Computed values

formula; space group; case; theory; remark; result
La4SnSbTe2; P2/m; -; PBEsol; -; elastic Debye temperature θ_D 219.7 K
orthorhombic CdPb3SSe3; Immm; Imm2 ordering, 42% unlike pairs; r²SCAN; doubtful; electron effective mass m* 0.31 m_e
triclinic C14H12O8S4; P-1; +1% strain along the [001] axis, no transverse cell relaxation; r2SCAN+D3(BJ); -; m_h* (harmonic average over directions) 2.207 m_e
Ag2YAsO4; P2/m; on the lattice of Na2YAsO4; PBEsol; -; "reflectance (589 nm) 27.31 %; index of refraction at 589 nm 2.583; optical constant k at λ = 589 nm 1.173; index of refraction at 193 nm 2.018; optical constant k at λ = 193 nm 1.403"
cubic Pu4SeS3; Pm-3m; +1.6% (001) biaxial strain; LDA; -; "N(E) within ~0.2 eV of E_F 3.332 states/eV per atom; DOS spin polarization near E_F 89.22 %; max. atomic spin moment m_s 4.802 μ_B; strain energy per atom 8.943 meV/atom; ⟨σ_∥⟩ (tension positive) 3.947 GPa"
orthorhombic Hg3TeSe2; Cmc21; -1% uniaxial strain parallel to [001]; Stillinger-Weber (force field); -; "strain energy per atom 0.499 meV/atom; uniaxial stress (tension positive) -0.539 GPa"
hexagonal UPt2Sn; P63/mmc; +1.6% (0001) biaxial strain; BEEF-vdW; doubtful; "strain energy per atom 3.514 meV/atom; ⟨σ_∥⟩ (tension positive) 1.691 GPa"
cubic AuSnBi; P-43m; -; TM; doubtful; N(E) within ~0.4 eV of E_F 0.482 states/eV per atom
triclinic C28H24N2O4S4; P-1; -; r2SCAN+rVV10; -; ΔE_f -0.2 eV atom⁻¹
hexagonal ZrMoN2; P-6; -; PBEsol; -; ΔE_f -1.2 eV atom⁻¹
orthorhombic Y5PAs4; Immm; +0.8% (001) biaxial strain; r²SCAN; -; "maximum distance from P to its first-shell neighbors 2.922 angstrom; strain perpendicular to the (001) plane -0.462 %"
monoclinic Sr2NiI; P21/m; -; PBEsol; -; cell volume per atom 32 A^3/atom
hexagonal Zr6GaSi; P-6m2; -; r²SCAN; -; N(E) within ~0.2 eV of E_F 0.587 states/eV per atom
La6GdSe8; Fm-3m; -1.2% biaxial strain in the (001) plane; PET-OMat-S (machine-learned potential); -; "strain energy per atom 4.195 meV/atom; ⟨σ_∥⟩ (tension positive) -1.936 GPa"
Re2SiGe; P21; -; AM05; -; N(E) within ~0.2 eV of E_F 0.693 states/eV per atom
rhombohedral In3Al2As2Sb3; R3m; -; r²SCAN; -; ΔE_f -0.3 eV atom⁻¹